Calculated properties

Calculations on CdO (Fm-3m) with r2SCAN0 yield a unit-cell parameter a of 4.674 Å. Experimentally, CdO (Fm-3m) has a = 4.69 Å.